We ran DFT-r2SCAN on tetragonal La<sub>3</sub>Ni<sub>2</sub>B<sub>2</sub>N<sub>3</sub> in I4/mmm (+2.4% biaxial strain in the (001) plane, other dimensions held) and found that its electronic DOS in a window of about ±0.2 eV centered on the Fermi energy is 0.341 states/eV per atom, its energy difference ΔE with respect to the unstrained lattice is 15.24 meV/atom and its half-trace of the in-plane stress tensor (compression negative) is 6.987 GPa.
We ran DFT-PBEsol on rhombohedral Li<sub>2</sub>Sr<sub>6</sub>SbAsO<sub>12</sub> in R-3 and found that its calculated VBM–CBM gap is 3.17 eV.